Computed values

We ran DFT (r2SCAN) on Rb3HTe2O8 (C2/m) and found that its effective mass of electrons at an angle of 19° to the crystallographic a axis is 0.59 m0, its effective electron mass at 19° to the ab-plane normal is 0.64 m0 and its electron m* (∥ b) is 0.66 m0.
When C4H6ClN3O5 (Pca21, orthorhombic) is calculated with r2SCAN+rVV10, the conduction-band effective mass along c is 4.0 m0 and the electron m* (∥ b) is 6.5 m0.
We ran r2SCAN+rVV10 on C28H20Br2HgN8O2 (P-1, triclinic) and found that its electron effective mass along the a axis is 2.2 m0 and its effective mass of electrons at an angle of 2° to the crystallographic c axis is 31 m0.
We ran DFT (r2SCAN) on CsNaPbF6 (P312) and found that its conduction-band effective mass parallel to the ab plane is 1.4 m0 and its conduction-band effective mass along c is 1.6 m0.
We ran r2SCAN+rVV10 on strontium cerium thorium phosphide (Sr3CeTh2P6) (C2/m, monoclinic) and found that its effective electron mass at 6° to the ab-plane normal is 24 m0, its electron m* (∥ b) is 27 m0 and its effective mass of electrons at an angle of 6° to the crystallographic a axis is 31 m0.
We ran r2SCAN+rVV10 on cesium lithium cadmium bromide (CsLiCdBr4) (P21/m, monoclinic) and found that its electron m* (∥ b) is 0.41 m0, its [101]-direction electron mass is 0.46 m0 and its electron effective mass along a direction 19° from [10−1] is 0.55 m0.
When Ge1 In2 Te4 (I-4, tetragonal) is calculated with r2SCAN+rVV10, the conduction-band effective mass parallel to the ab plane is 0.39 m0 and the conduction-band effective mass along c is 0.86 m0.
We ran r2SCAN+rVV10 on RuS3Cl8 (P-1) and found that its electron effective mass along a direction 15° from [111] is 1.4 m0, its electron effective mass along a direction 12° from [1−10] is 5.5 m0 and its electron effective mass along a direction 14° from [11−1] is 11 m0.
We ran DFT (r2SCAN) on Ba4Pt3O9 (P1) and found that its electron effective mass at 24° from the normal to the bc plane is 1.4 m0, its conduction-band effective mass 16° off the ac-plane normal is 4.6 m0 and its electron effective mass along a direction 19° from [111] is 6.1 m0.
When Na2Ba3Cr4F20 (P21/c) is calculated with r2SCAN+U, the effective mass of electrons at an angle of 4° to the crystallographic a axis is 8.8 m0.
We ran DFT (r2SCAN) on sodium gold bismuth arsenide (Na4Au2BiAs) (Amm2, orthorhombic) and found that its electron effective mass along the a axis is 0.088 m0, its electron m* (∥ b) is 0.42 m0 and its conduction-band effective mass along c is 0.86 m0.
When ScCmGe2O7 (C2, monoclinic) is calculated with DFT (r2SCAN), the electron effective mass along a direction 19° from [10−1] is 0.40 m0, the [101]-direction electron mass is 0.45 m0 and the electron m* (∥ b) is 0.46 m0.
We ran DFT (r2SCAN) on sodium zirconium vanadium oxide (NaZr2V3O12) (R-3c, rhombohedral) and found that its conduction-band effective mass parallel to the ab plane is 2.9 m0 and its conduction-band effective mass along c is 3.0 m0.
When C8H12Ag2N4O6S (C2/c, monoclinic) is calculated with r2SCAN+rVV10, the electron effective mass along the a axis is 0.93 m0 and the electron m* (∥ b) is 1.8 m0.
We ran DFT (r2SCAN) on Ba1 F5 Sb1 (Pbcm, orthorhombic) and found that its conduction-band effective mass along c is 0.69 m0, its electron effective mass along the a axis is 0.77 m0 and its electron m* (∥ b) is 0.83 m0.
We ran r2SCAN+rVV10 on rubidium scandium chloride (RbScCl4) (Pbcn, orthorhombic) and found that its conduction-band effective mass along c is 21 m0 and its electron effective mass along the a axis is 29 m0.
When Ca2AgF6 (P-1) is calculated with DFT (r2SCAN), the [101]-direction electron mass is 5.1 m0, the electron effective mass along a direction 11° from [110] is 7.3 m0 and the electron effective mass along a direction 16° from [1−1−1] is 37 m0.
When NiCoO3 (P-1) is calculated with r2SCAN+U, the electron effective mass me* (7° off the b-axis) is 2.8 m0, the electron effective mass along a direction 17° from [10−1] is 5.5 m0 and the electron effective mass along a direction 9° from [111] is 12 m0.
When C5H4N4O (C2/c, monoclinic) is calculated with r2SCAN+rVV10, the conduction-band effective mass along c is 1.2 m0, the electron m* (∥ b) is 3.2 m0 and the electron effective mass perpendicular to the bc plane is 9.4 m0.
We ran DFT (r2SCAN) on rubidium lanthanum promethium oxide (Rb3LaPm2O6) (C2/m, monoclinic) and found that its effective electron mass at 13° to the ab-plane normal is 0.63 m0, its electron m* (∥ b) is 0.65 m0 and its effective mass of electrons at an angle of 13° to the crystallographic a axis is 0.66 m0.
We ran r2SCAN+rVV10 on Al2 Eu1 S2 Se2 (Cccm, orthorhombic) and found that its electron m* (∥ b) is 0.46 m0, its electron effective mass along the a axis is 0.50 m0 and its conduction-band effective mass along c is 1.6 m0.
We ran DFT (r2SCAN) on praseodymium thulium copper sulfide (Pr2TmCuS5) (Cmc21, orthorhombic) and found that its electron effective mass along the a axis is 1.2 m0, its conduction-band effective mass along c is 1.3 m0 and its electron m* (∥ b) is 2.5 m0.
We ran DFT (r2SCAN) on magnesium tantalum oxide (Mg3Ta2O8) (C2/c, monoclinic) and found that its effective mass of electrons at an angle of 3° to the crystallographic a axis is 6.7 m0, its electron m* (∥ b) is 8.0 m0 and its effective electron mass at 3° to the ab-plane normal is 13 m0.
We ran r2SCAN+U+rVV10 on CsBa2VCl8 (P2/m) and found that its electron m* (∥ b) is 4.0 m0 and its electron effective mass along the a axis is 7.6 m0.
We ran r2SCAN+rVV10 on potassium calcium cerium selenide (K2CaCeSe4) (P2/m, monoclinic) and found that its electron m* (∥ b) is 12 m0.
When iron gallium fluoride (FeGaF5) (C2/m, monoclinic) is calculated with r2SCAN+U, the electron m* (∥ b) is 0.48 m0, the effective mass of electrons at an angle of 3° to the crystallographic c axis is 0.51 m0 and the electron effective mass at 3° from the normal to the bc plane is 0.58 m0.
When C2H5N3S2 (P21, monoclinic) is calculated with r2SCAN+rVV10, the effective mass of electrons at an angle of 5° to the crystallographic c axis is 2.2 m0, the electron m* (∥ b) is 6.8 m0 and the electron effective mass at 5° from the normal to the bc plane is 17 m0.
We ran DFT (r2SCAN) on lead copper neptunium oxide (Pb2CuNpO8) (C2/m, monoclinic) and found that its electron m* (∥ b) is 0.51 m0, its effective mass of electrons at an angle of 7° to the crystallographic c axis is 0.75 m0 and its electron effective mass at 7° from the normal to the bc plane is 6.3 m0.
We ran r2SCAN+U on CoCrO4·H2O (C2/c) and found that its electron effective mass along a direction 4° from [101] is 3.5 m0, its electron effective mass along a direction 2° from [10−1] is 3.7 m0 and its electron m* (∥ b) is 3.9 m0.
We ran r2SCAN+rVV10 on cesium indium bromide (CsInBr3) (P-1, triclinic) and found that its conduction-band effective mass 19° off the ac-plane normal is 0.75 m0, its electron effective mass along a direction 8° from [101] is 1.3 m0 and its electron effective mass at 27° from the normal to the bc plane is 7.3 m0.
When Tl3SmBi2S6 (C2/m) is calculated with r2SCAN+rVV10, the electron effective mass along a direction 7° from [10−1] is 0.17 m0, the electron m* (∥ b) is 0.36 m0 and the electron effective mass along a direction 12° from [101] is 0.38 m0.
When barium arsenide (Ba3As14) (P21/c, monoclinic) is calculated with r2SCAN+rVV10, the effective mass of electrons at an angle of 8° to the crystallographic c axis is 0.71 m0, the electron effective mass at 8° from the normal to the bc plane is 0.81 m0 and the electron m* (∥ b) is 2.4 m0.